Calculated properties

Q: What does harmonic transition-state theory on RPBE//rev-vdW-DF2 give for the reaction Rh(hfac)(CO)2* → Rh(CO)2* + hfac* on Rh(211) precovered with 5.6 CH3 per nm² (1.78 nm² cell, hfac: hexafluoroacetylacetonate) (remark: a lower path may have been missed; only an estimate, as no saddle converged; may be too fast, as any rise to the separated fragments isn't counted; DFT didn't follow the whole path; the reactant is unbound in this method, so this means little)?
A: The log10 of the forward rate constant in s⁻¹ (200 °C) is 3.3, the log10 of the forward rate constant in s⁻¹ (300 °C) is 4.8 and the log10 of the forward rate constant in s⁻¹ (400 °C) is 5.8.